Simulation summary

Calculations on TiGe2O6 in C222 with DFT-PBEsol yield a volume of 17.7 A^3/atom.
With DFT-HSE06, we obtain for the (110) surface plane of ZrTa2NbN4 in P4mm (11.0 Å film) a WF of 2.57 eV.
Calculations on BaSrNiO4 in Cmcm with r2SCAN-L yield an electronic density of states near the Fermi level (within about 0.4 eV) of 0.874 states/eV per atom, a spin polarization P close to the Fermi level of -16.72 % and a maximum site-projected spin moment of 0.396 Bohr magnetons.
Calculations on a Cl-on-Se substitution (ClSe) in a sheet of Pd2Te2SeS (1 in 4) with DFT-r2SCAN (remark: doubtful: it includes the strain energy of another functional's geometry) yield a substitution energy E_sub of -0.34 eV.
Calculations on the (10-10) surface plane of Y3RhPd2Sn3 in P-62m (13.0 Å film) with DFT-r2SCAN yield a WF of 3.18 eV.
Calculations on a neutral Pd vacancy (VPd) in CaPd2In7 in I4/mmm (30-atom cell) with DFT-HSE06 yield an electronic density of states near the Fermi level (within about 0.4 eV) of 0.335 states/eV per atom.
With DFT-PBEsol, we obtain for the (001) surface plane of Au5Ag6Sn in Immm (12.3 Å film) (remark: doubtful) an electronic density of states near the Fermi level (within about 0.2 eV) of 0.251 states/eV per atom.
Calculations on the (100) surface of CrRu2 in C2/m (4.6 Å film) with r2SCAN+rVV10 yield an E_surf of 3.30 J/m2.
Calculations on the (100) surface plane of SrNbIr in P4/nmm (9.1 Å film) with r2SCAN+D3(BJ) yield a WF of 3.21 eV.
Calculations on a neutral Ce vacancy in CeRu2Ge2 in I4/mmm (25-atom cell, from the pure elements) with DFT-r2SCAN (remark: doubtful: it includes the strain energy of another functional's geometry) yield a formation energy E_f of 4.94 eV.
With rev-vdW-DF2, we obtain for BaAl2Sn2 in P4/nmm (remark: doubtful: it includes the strain energy of another functional's geometry) an E_form of -0.33 eV atom⁻¹.
Calculations on the (110) surface plane of TaFe in Pm-3m (4.3 Å film) with HISS yield an electronic density of states near the Fermi level (within about 0.2 eV) of 0.378 states/eV per atom, a spin polarization P close to the Fermi level of -37.22 % and a maximum site-projected spin moment of 2.433 Bohr magnetons.
Calculations on the (11-20) surface plane of MgAcReO6 in P312 (10.5 Å film) with DFT-r2SCAN yield an average distance from each atom to its closest neighbor of 1.916 Å, a film thickness (nucleus to nucleus) of 11.06 Å and a shortest interatomic distance of 1.714 Å.
With DFT-PBEsol, we obtain for neutral boron on the zinc site in Sc2Rh5ZnB2 in P4/mbm (40-atom cell, chemical potentials of the pure elements) a formation energy E_f of 1.11 eV.
With AM05, we obtain for the (110) surface of SrLa2 in I4/mmm (13.2 Å film) an E_surf of 0.79 J/m2.
With MEAM (force field), we obtain for Pt2Cu3 in P42/m a bulk modulus K of 174 GPa.